DFT results

* monoclinic FeAsO4: r2SCAN+U axial strain εa (%) at a volume strain of 1% 0.29, percentage b-axis strain at 1% volumetric strain 0.31, percent change in lattice parameter c per 1% change in volume 0.23
* monoclinic Sc4Te5S [C2/m]: r2SCAN+rVV10 axial strain εa (%) at a volume strain of 1% 0.26, percentage b-axis strain at 1% volumetric strain 0.33, percent change in lattice parameter c per 1% change in volume 0.40
* titanite-type CaAlTaO5: r2SCAN axial strain εa (%) at a volume strain of 1% 0.63, percentage b-axis strain at 1% volumetric strain 0.15, percent change in lattice parameter c per 1% change in volume 0.39
* WC-type NbN [P-6m2]: r2SCAN axial strain εa (%) at a volume strain of 1% 0.36, percent change in lattice parameter c per 1% change in volume 0.29
* 4H-BaRhO3 [P63/mmc]: r2SCAN axial strain εa (%) at a volume strain of 1% 0.36, percent change in lattice parameter c per 1% change in volume 0.28
* orthorhombic Bi2SiO5 [Cmc21]: r2SCAN axial strain εa (%) at a volume strain of 1% 0.37, percentage b-axis strain at 1% volumetric strain 0.28, percent change in lattice parameter c per 1% change in volume 0.35
* orthorhombic Sc2Ge3 [Immm]: r2SCAN axial strain εa (%) at a volume strain of 1% 0.28, percentage b-axis strain at 1% volumetric strain 0.44, percent change in lattice parameter c per 1% change in volume 0.28
* Ca3GeO [Pnma]: r2SCAN axial strain εa (%) at a volume strain of 1% 0.34, percentage b-axis strain at 1% volumetric strain 0.35, percent change in lattice parameter c per 1% change in volume 0.32
* BaSn [Cmcm]: r2SCAN axial strain εa (%) at a volume strain of 1% 0.28, percentage b-axis strain at 1% volumetric strain 0.38, percent change in lattice parameter c per 1% change in volume 0.35
* Sr2SnO4 [P42/ncm]: r2SCAN axial strain εa (%) at a volume strain of 1% 0.38, percent change in lattice parameter c per 1% change in volume 0.24
* alpha-NbO2 [I41/a]: r2SCAN axial strain εa (%) at a volume strain of 1% 0.36, percent change in lattice parameter c per 1% change in volume 0.28
* zeta-CoZn13: r2SCAN axial strain εa (%) at a volume strain of 1% 0.24, percentage b-axis strain at 1% volumetric strain 0.43, percent change in lattice parameter c per 1% change in volume 0.33
* orthorhombic Fe3O4 [Imma]: r2SCAN+U axial strain εa (%) at a volume strain of 1% 0.33, percentage b-axis strain at 1% volumetric strain 0.33, percent change in lattice parameter c per 1% change in volume 0.34
* hexagonal Ba2CrNbO6 [P63/mmc]: r2SCAN+U axial strain εa (%) at a volume strain of 1% 0.34, percent change in lattice parameter c per 1% change in volume 0.31
* orthorhombic Y2ZrO5 [Pnma]: r2SCAN axial strain εa (%) at a volume strain of 1% 0.36, percentage b-axis strain at 1% volumetric strain 0.24, percent change in lattice parameter c per 1% change in volume 0.40
* monoclinic Ba2NdAlO5 [P21]: r2SCAN axial strain εa (%) at a volume strain of 1% 0.39, percentage b-axis strain at 1% volumetric strain 0.23, percent change in lattice parameter c per 1% change in volume 0.31
* tetragonal Zn2GeSiP4 [I-4]: r2SCAN axial strain εa (%) at a volume strain of 1% 0.34, percent change in lattice parameter c per 1% change in volume 0.32
* trirutile-type MgTa2O6: r2SCAN axial strain εa (%) at a volume strain of 1% 0.38, percent change in lattice parameter c per 1% change in volume 0.24
* orthorhombic Ba3GeO4 [Pmn21]: r2SCAN axial strain εa (%) at a volume strain of 1% 0.88, percentage b-axis strain at 1% volumetric strain 0.06, percent change in lattice parameter c per 1% change in volume 0.06
* hexagonal LiSmGe [P-62m]: r2SCAN axial strain εa (%) at a volume strain of 1% 0.38, percent change in lattice parameter c per 1% change in volume 0.23
* orthorhombic Rh2Si [Pnma]: r2SCAN axial strain εa (%) at a volume strain of 1% 0.71, percentage b-axis strain at 1% volumetric strain 0.22, percent change in lattice parameter c per 1% change in volume 0.07
* monoclinic Si2SeS3 [Cm]: r2SCAN+rVV10 axial strain εa (%) at a volume strain of 1% 0.43, percentage b-axis strain at 1% volumetric strain 0.08, percent change in lattice parameter c per 1% change in volume 0.51
* Y2HfO5 [Cmcm]: r2SCAN axial strain εa (%) at a volume strain of 1% 0.36, percentage b-axis strain at 1% volumetric strain 0.28, percent change in lattice parameter c per 1% change in volume 0.36
* rhombohedral Ni3Se2 [R32]: r2SCAN axial strain εa (%) at a volume strain of 1% 0.31, percent change in lattice parameter c per 1% change in volume 0.39